Task: estimate the DFT (r2SCAN) result for an O vacancy near the interface of a-Al<sub>2</sub>O<sub>3</sub> on In<sub>2</sub>O<sub>3</sub>(001) in the bixbyite (Ia-3) structure (7.3 Å into the bixbyite In2O3 from interface 1, at a site bonded to 4 In) (remark: one site in one model; one charge is only metastable; not converged with the cell's size; the same calculation in HSE06 missed its lab check).
Answer: +2/+1 transition level above the VBM of bixbyite In<sub>2</sub>O<sub>3</sub> 1.89 eV